Calculated properties

Calculations on F on N's site next to Mn on Ga's site in wurtzite GaN (P63mc) (charge +2, spin 2, about Cs symmetry, nucleus: Ga with 4 N at 1.94 to 1.97 Å, 3.3 Å from the atom with the most spin) with HSE (remark: the isotropic part lacks core polarization) yield a principal ⁶⁹Ga hyperfine value (smallest in size) of 15.6 MHz, a principal ⁶⁹Ga hyperfine value (middle in size) of 15.7 MHz and a principal ⁶⁹Ga hyperfine value (largest in size) of 18.6 MHz.
With HSE, we obtain for an interstitial hydrogen atom neighboring a gallium-on-arsenic antisite (H_i–Ga_As) in ZB AsGa (charge 0, spin 1/2, about Cs symmetry, nucleus: Ga with 4 As at 2.45 to 2.46 Å, 6.08 Å from the atom with the most spin) (remark: the isotropic part lacks core polarization) a principal ⁶⁹Ga hyperfine value (smallest in size) of 26.3 MHz, a principal ⁶⁹Ga hyperfine value (middle in size) of 27.3 MHz and a principal ⁶⁹Ga hyperfine value (largest in size) of 49.1 MHz.
With HSE, we obtain for a rhenium-for-gallium substitution (Re_Ga) in monoclinic Ga2O3 (charge +3, spin 1/2, on the Ga site with 6 O at a mean 2.00 Å, about Cs symmetry, nucleus: Ga with 4 O at 1.80 to 1.99 Å, 3.44 Å from the atom with the most spin) (remark: the isotropic part lacks core polarization) a principal ⁶⁹Ga hyperfine value (smallest in size) of 6.27 MHz, a principal ⁶⁹Ga hyperfine value (middle in size) of 6.36 MHz and a principal ⁶⁹Ga hyperfine value (largest in size) of 7.43 MHz.